PBEsol ΔSCF on r²SCAN+rVV10 geometries gives a surface Zn atom (bonded to 3 O, and to Cl of the adsorbate; 1.3 Å below the adsorbate-free surface's top heavy atom) beside intact adsorbed AlCl3 on hydroxylated wurtzite ZnO(0001), with 5.6 bridging OH per nm² (coverage 0.92 per nm²) (remark: its lab check passed, but had no case like this; the slab has an unscreened polarization field; partly dissociated, with a bond stretched by over 18%; the slab's own field lowers the top's lines by roughly 0.2 eV against the substrate's; at best metastable, as a reacted form is lower; a bond of the surface opens) a XPS chemical shift of Zn 2p3/2 from the substrate component of 0.46 eV.